Crystal & Space group & System & Functional & Result \\
\hline
Cu₂Cd₀.₁₂₅Zn₀.₈₇₅GeS₄ & Pmn2₁ & substitutionally disordered alloy & DFT-HSE06 & Ec(k ≈ (0, 0, 0.34)) − E_VBM 2.06 eV \\
YNb₀.₅Ta₀.₅O₄ & C2/c & substitutionally disordered alloy & DFT-HSE06 & Ec(k ≈ (0.01, 0.11, 0.35)) − E_VBM 5.37 eV; Ec(k ≈ (0, 0.85, 0)) − E_VBM 5.38 eV; Ec(k ≈ (0.77, 0, −0.37)) − E_VBM 5.52 eV; Ec(k ≈ (0.21, 1, −0.29)) − E_VBM 5.60 eV \\
Zn₀.₁₂₅Mg₀.₈₇₅GeAs₂ & I-42d & substitutionally disordered alloy & DFT-HSE06 & Ec(k) − E_VBM at zone-boundary k = (0.5, 0.5, 0) 1.74 eV \\
Pt(Se₀.₆₂₈₅S₀.₃₇₁₅)₂ & P-3m1 & substitutionally disordered alloy & DFT-HSE06 & Ec(k ≈ (0.28, 0.33, 0.05)) − E_VBM 0.71 eV; Ec(k ≈ (0.11, 0.17, 0.45)) − E_VBM 0.79 eV \\
La0.375Y0.625ScO3 & Pnma & random alloy & DFT-HSE06 & Ec(k ≈ (0.05, 0.04, 0.25)) − E_VBM 6.09 eV; Ec(k) − E_VBM at zone-boundary k = (0.5, 0, 0.5) 6.40 eV \\
Ca₀.₅Sr₀.₅MoO₄ & I4₁/a & substitutionally disordered alloy & DFT-HSE06 & Ec(k ≈ (0.35, 0.54, 0)) − E_VBM 5.39 eV \\
Hf0.5Zr0.5O2 & Pbca & random alloy & DFT-HSE06 & Ec(k ≈ (0.37, 0, 0)) − E_VBM 5.61 eV \\
(Bi₀.₉₃₇₅As₀.₀₆₂₅)₂S₃ & Pnma & substitutionally disordered alloy & DFT-HSE06 & Ec(k ≈ (0, 0.26, 0)) − E_VBM 2.15 eV; Ec(k) − E_VBM at zone-boundary k = (0.5, 0, 0.5) 2.26 eV \\
ZrGe₀.₂₅Si₀.₇₅O₄ & I4₁/a & substitutionally disordered alloy & DFT-HSE06 & Ec(k ≈ (0.55, 0.13, 0.02)) − E_VBM 6.02 eV; Ec(k ≈ (0, 0, 0.64)) − E_VBM 6.13 eV \\
Mo(Se₀.₃₆₆₅Te₀.₆₃₃₅)₂ & P6₃/mmc & substitutionally disordered alloy & DFT-HSE06 & K-point conduction-band edge measured from the valence-band top 1.45 eV \\
Cu2.667Ag0.333AsS4 & Pmn21 & random alloy & DFT-HSE06 & Ec(k ≈ (0, 0, 0.34)) − E_VBM 1.06 eV; Ec(k) − E_VBM at zone-boundary k = (0, 0, 0.5) 1.16 eV; Ec(k ≈ (0, 0.5, 0.25)) − E_VBM 1.19 eV; Ec(k) − E_VBM at zone-boundary k = (0, 0.5, 0) 1.39 eV \\
Ta0.75Nb0.25ON & P21/c & random alloy & DFT-HSE06 & gap from the valence-band maximum to the Γ-point conduction-band edge 3.18 eV \\
HfSe₀.₇₅S₂.₂₅ & P2₁/m & substitutionally disordered alloy & DFT-HSE06 & Ec(k) − E_VBM at zone-boundary k = (0.5, 0, 0) 1.91 eV; Ec(k) − E_VBM at zone-boundary k = (0.5, 0, −0.5) 1.94 eV \\
ScV0.5P0.5O4 & I41/amd & random alloy & DFT-HSE06 & Ec(k ≈ (0, 0, 0.16)) − E_VBM 4.61 eV; Ec(k) − E_VBM at zone-boundary k = (0.5, 0.5, 0) 5.05 eV; Ec(k ≈ (0.57, 0.43, 0.43)) − E_VBM 5.07 eV \\
Mg₀.₉Zn₀.₁WO₄ & P2/c & substitutionally disordered alloy & DFT-HSE06 & Ec(k ≈ (0.26, 0.36, −0.25)) − E_VBM 5.03 eV; gap from the valence-band maximum to the Γ-point conduction-band edge 5.06 eV; Ec(k ≈ (0.4, 0.29, 0.11)) − E_VBM 5.08 eV; Ec(k ≈ (0.24, 0.5, 0.39)) − E_VBM 5.14 eV; Ec(k ≈ (0.01, 0.17, 0.28)) − E_VBM 5.29 eV \\
Cd₀.₁₂₅Zn₀.₈₇₅GeP₂ & I-42d & substitutionally disordered alloy & DFT-HSE06 & Ec(k) − E_VBM at zone-boundary k = (0.5, 0.5, 0) 2.01 eV \\